With PBEsol on rescaled r2SCAN geometries, we obtain for a freestanding [100]-oriented nanowire, 1.48 nm in diameter, of HfSi2 (space group Cmcm) (39 atoms per repeat, as Hf13Si26, 300 K, current along the wire) (remark: not checked against measurements; partly reconstructed from the ideal cut; very sensitive to the Fermi level) a G_ball of 3.82 G₀, a conductance per unit cross-section in the ballistic limit of 0.174 ×10¹⁵ S/m², a Sharvin conductance per unit area relative to the bulk value of 0.463 and a conductivity relative to bulk at the same constant relaxation time of 0.201.
With PBEsol on rescaled r2SCAN geometries, we obtain for a freestanding [10-10]-oriented nanowire, 0.44 nm in diameter, of Pt2Al3 (space group P-3m1) (7 atoms per repeat, as Al4Pt3, 300 K, current along the wire) (remark: not checked against measurements; partly reconstructed from the ideal cut; gapped, so only thermal carriers conduct and the value is very unsure) a G_ball of 0.282 G₀, a conductance per unit cross-section in the ballistic limit of 0.143 ×10¹⁵ S/m², a Sharvin conductance per unit area relative to the bulk value of 0.295 and a conductivity relative to bulk at the same constant relaxation time of 0.134.
Calculations on a freestanding [100]-oriented nanowire, 0.59 nm in diameter, of Nb3Al (space group Pm-3n) (8 atoms per repeat, as Al2Nb6, 300 K, current along the wire) with PBEsol + non-self-consistent spin-orbit coupling on rescaled r2SCAN geometries (remark: not checked against measurements; functionals differ widely on its moments; run without spin, though it may be magnetic) yield a G_ball (ΔE_F = -0.2 eV) of 3.72 G₀, a G_ball (ΔE_F = -0.1 eV) of 3.38 G₀, a G_ball (ΔE_F = +0.1 eV) of 4.66 G₀ and a G_ball (ΔE_F = +0.2 eV) of 3.35 G₀.
With r²SCAN, we obtain for a freestanding [110]-oriented nanowire, 0.97 nm in diameter, of Al3Hf (space group I4/mmm) (D022 structure, 24 atoms per repeat, as Al18Hf6, 300 K, current along the wire) (remark: not checked against measurements) a G_ball of 4.92 G₀, a conductance per unit cross-section in the ballistic limit of 0.518 ×10¹⁵ S/m², a Sharvin conductance per unit area relative to the bulk value of 1.11 and a conductivity relative to bulk at the same constant relaxation time of 0.484.
With PBEsol on rescaled r2SCAN geometries, we obtain for a free-standing 0.93 nm diameter [100] nanowire of W2N (space group I41/amd) (24 atoms per repeat, as W16N8, 300 K, current along the wire) (remark: not checked against measurements) a G_ball of 4.47 G₀, a conductance per unit cross-section in the ballistic limit of 0.517 ×10¹⁵ S/m², a Sharvin conductance per unit area relative to the bulk value of 0.564 and a conductivity relative to bulk at the same constant relaxation time of 0.408.
With PBEsol on rescaled r2SCAN geometries, we obtain for a free-standing 1.3 nm diameter [111] nanowire of RhSi (space group P213) (84 atoms per repeat, as Rh42Si42, 300 K, current along the wire) (remark: not checked against measurements; partly reconstructed from the ideal cut) a G_ball (ΔE_F = -0.2 eV) of 1.37 G₀, a G_ball (ΔE_F = -0.1 eV) of 1.75 G₀, a G_ball (ΔE_F = +0.1 eV) of 1.71 G₀ and a G_ball (ΔE_F = +0.2 eV) of 1.75 G₀.
Calculations on a freestanding [110]-oriented nanowire, 0.77 nm in diameter, of AuAl2 (space group Fm-3m) (11 atoms per repeat, as Al7Au4, 300 K, current along the wire) with r²SCAN (remark: not checked against measurements) yield a G_ball (ΔE_F = -0.2 eV) of 4.11 G₀, a G_ball (ΔE_F = -0.1 eV) of 4.35 G₀, a G_ball (ΔE_F = +0.1 eV) of 4.80 G₀ and a G_ball (ΔE_F = +0.2 eV) of 5.53 G₀.
With r²SCAN, we obtain for a free-standing 0.87 nm diameter [100] nanowire of Ru2Si (space group Pnma) (24 atoms per repeat, as Ru16Si8, 300 K, current along the wire) (remark: not checked against measurements; partly reconstructed from the ideal cut) a G_ball (ΔE_F = -0.2 eV) of 3.75 G₀, a G_ball (ΔE_F = -0.1 eV) of 2.90 G₀, a G_ball (ΔE_F = +0.1 eV) of 3.17 G₀ and a G_ball (ΔE_F = +0.2 eV) of 4.36 G₀.